Calculated properties

ZnMoH6 (R-3m, rhombohedral) by DFT (PBEsol) => calculated band gap 0.37 eV
Ti4HfSiN2 (P-6m2) by BEEF-vdW => volume 13.6 Å³/atom
MnTaMoIr (P42/mmc, tetragonal) by DFT (PBEsol) => volume 14.8 Å³/atom
Mn2SnAl (P4/mmm, tetragonal) by DFT (PBEsol) => energy of formation 0.09 eV/atom
CsRbMgCrH6 (P3m1, trigonal), spins ferromagnetic by DFT (r2SCAN) => net moment 0.20 μB/atom
TiSnPt2S8 (C2/m, monoclinic) by DFT (r2SCAN) => energy of formation -0.68 eV/atom
silane (I-43m, cubic), -2.4% biaxial strain in the (111) plane, other dimensions held by rVV10 => energy relative to the unstrained cell 0.791 meV/atom, mean in-plane stress, positive in tension -0.449 GPa
Be2Zn2STe3 (Pmm2), at 1 GPa by TASK => median energy of the optical transitions 6.495 eV
NaNi2In2 (C2/m, monoclinic) by hybrid DFT (HSE06) => volume 19.9 Å³/atom
Mg2GePbP4 (I-4, tetragonal) by SevenNet-0 (machine-learned potential) => volume 25.2 Å³/atom
La2Ir3GaSi4 (P-4m2, tetragonal), at 6 GPa by hybrid DFT (HSE06) => calculated band gap 0.00 eV
LuSe5 (Cmcm, orthorhombic), at 1.5 GPa by TASK => density of states within about 0.4 eV of the Fermi level 0.426 states/eV per atom